Simulation summary

Q: What does MS1 give for Mo₃CAs [#63] (+1.5% biaxial strain in the (001) plane)?
A: The theoretical VBM–CBM gap is 0.00 eV.

Task: estimate the HISS result for Ti₅WCo₄ [#123].
Answer: theoretical VBM–CBM gap 0.00 eV

Q: What does HSE06 give for La₅AgSe₈ [#82]?
A: The theoretical VBM–CBM gap is 2.23 eV.

Task: estimate the HSE06 result for Hf2TeSe [P-6m2].
Answer: theoretical VBM–CBM gap 0.00 eV

Task: estimate the rSCAN result for Mo3Ag4Cu [P2/m].
Answer: theoretical VBM–CBM gap 0.00 eV

Q: What does SCAN+rVV10 give for NaBe₄P₃ [#166]?
A: The theoretical VBM–CBM gap is 1.01 eV.

Q: What does HSEsol give for Ca₇Bi₃O₂ [#139] (+1.6% biaxial strain in the (001) plane)?
A: The theoretical VBM–CBM gap is 0.00 eV.

Task: estimate the r²SCAN+rVV10 result for ZrW2Se4Te2 [P3m1].
Answer: theoretical VBM–CBM gap 0.00 eV